Calculated properties

the first transition state in the aqueous cleavage of the Ge-O bond of Ge(OH)3-OH by HF, 3 further explicit waters, etchant at 1 mol/L, associative path; at this point: Ge-F forms and 2 H transfers | B3LYP-D4/C-PCM | angle between the incoming and leaving groups at the reaction center 79 °